DFT results

According to OFR2, YPd [Cmcm, no. 63] (uniaxial strain ∥ [010]: -1.2%) has a volume of 22 Å³/atom.
According to DFT-PBEsol, Li2LaBiS4 [P2/m, no. 10] has a volume of 21 Å³/atom.
At the r2SCAN-L level, Ba2TiS2Te2 [I4/mmm, no. 139] (using the Ba2ZrS2Te2 cell parameters) shows a density of states within about 0.2 eV of the Fermi level of 0.236 states/eV per atom.
According to DFT (LDA), Mo2AlRh [P4/mmm, no. 123] has a density of states within about 0.2 eV of the Fermi level of 0.589 states/eV per atom and a mean Fermi velocity of 3.455 10⁵ m/s.
According to PBEsol+DMFT, Rh5Pb [R32] has a largest lasting moment of a d shell in the paramagnet of 0.215 μB, a largest instantaneous moment of a d shell of 1.289 μB and a mass enhancement of the quasiparticles of 1.273.
According to evGW0@r2SCAN, CaMgBiI [R-3m, no. 166] has a theoretical band gap of 2.4 eV.
According to DFT (r2SCAN), Hf5Co3 [P4/mmm] (remark: without LO-TO splitting) has a highest zone-center phonon frequency of 191 cm-1.
According to DFT-PBEsol, Be2CdHgTe4 [I-4, no. 82] (remark: doubtful) has a static dielectric constant of 13.